Simulation summary

Bi2AlS4I [#12] / HSE06 / theoretical smallest direct gap: 2.28 eV / theoretical E_gap with SO coupling: 1.55 eV / theoretical smallest same-k valence-to-conduction gap with SOC: 1.55 eV